DFT (r2SCAN) predicts that Sc2Rh4CdAl (space group P4/mmm) (on the lattice of Sc2Rh4TlAl) has a density of states within about 0.2 eV of the Fermi level of 0.309 states/eV per atom, a shear modulus (Hill average) of 72.83 GPa, a Young's modulus (Hill average) of 188.7 GPa, an elastic constant C11 of 250.9 GPa, an elastic constant C12 of 100.6 GPa and an elastic constant C13 of 110.9 GPa.
DFT (LDA) gives Sc4PtAg2Ga (space group R-3m) a density of states within about 0.2 eV of the Fermi level of 0.841 states/eV per atom.
hybrid DFT (HSE06) predicts that Au2GaPb2 (space group Cmc21) (-2.25% uniaxial strain along [100], other dimensions held) has a density of states within about 0.2 eV of the Fermi level of 0.248 states/eV per atom.
vdW-DF-cx gives B2 NiTi (8 GPa) a density of states within about 0.2 eV of the Fermi level of 1.340 states/eV per atom and a mean Fermi velocity of 3.542 10⁵ m/s.
hybrid DFT (HSE06) predicts that Li7Al (space group P-1) has a density of states within about 0.2 eV of the Fermi level of 0.304 states/eV per atom.
DFT (r2SCAN) predicts that LuGeTeO6 (space group P312) (remark: doubtful: the average over energy may be far from the value at the Fermi level itself, and can even change the other way) has a density of states within about 0.2 eV of the Fermi level of 0.459 states/eV per atom.
r2SCAN+rVV10 gives ZrMo2Se4Te2 (space group Cm) (+3% equibiaxial strain in (010), other strain components zero) a density of states within about 0.2 eV of the Fermi level of 0.452 states/eV per atom, an energy relative to the unstrained cell of 11.22 meV/atom and a mean in-plane stress, positive in tension of 2.389 GPa.
TM predicts that Fe3Ir (space group P4/mmm) (under biaxial strain of +1.2% in the (001) plane) has a density of states within about 0.2 eV of the Fermi level of 0.595 states/eV per atom, a mean Fermi velocity of 3.539 10⁵ m/s, a spin polarisation near the Fermi level of -10.42 %, a largest spin moment on one atom of 2.767 μB, an energy relative to the unstrained cell of 2.905 meV/atom and a mean in-plane stress, positive in tension of 3.268 GPa.